Calculated properties

Q: What does r²SCAN give for Ca2Ni4GaSi3 (space group P-4m2)?
A: The CIELAB lightness L* is 80, the a* value is -4, the colour coordinate b* is 7 and the chroma (C*_ab) is 8.